crystal	symmetry	method	remark	TaAg₂Cu–TaPd₂Cu mixing energy (P4/mmm endmembers as reference) [meV/atom]
Ta4Ag7PdCu4	I4mm	N12	doubtful	-0.378